Calculated properties

| Compound | System | Theory | Remark | Result |
|---|---|---|---|---|
| non-crystalline In–Ga–Zn oxide with [In]:[Ga]:[Zn] = 1:1:2 | Zn atom (bonded to 4 O; 3.82 Å from the defect) at an O vacancy with one H 2.4 Å away (charge -1; as H on metal; the missing O was bonded to 1 In, 1 Ga and 2 Zn; the metals nearest to the vacant site are Zn at 1.5 Å, Zn at 1.6 Å, In at 2.0 Å, Ga at 3.0 Å and Ga at 3.6 Å) | HSE06 on r²SCAN geometries | such values missed their lab check; a learned potential made the glass; it may ionize in a larger cell; metals trap two of the electrons, and in HSE06 such forms are almost never as stable as charge +1; includes a lasting rearrangement of the glass | quadrupole coupling C_Q of ⁶⁷Zn -20.5 MHz |
| amorphous GaZnO_x (Ga/Zn = 2/1) | O atom (bonded to 2 Ga and 1 Zn; 3.13 Å from the defect) (the lower in coupling of 2 such) at an O vacancy holding two H (charge +2; as one H on metal and a hydroxyl; the missing O was bonded to 2 Ga and 2 Zn; nearest metals Ga at 1.9 Å, Zn at 1.9 Å, Ga at 2.4 Å, Zn at 2.5 Å and Zn at 3.3 Å) | LAK on r²SCAN geometries | such values missed their lab check; a learned potential made the glass | quadrupole coupling C_Q of ¹⁷O 4.37 MHz |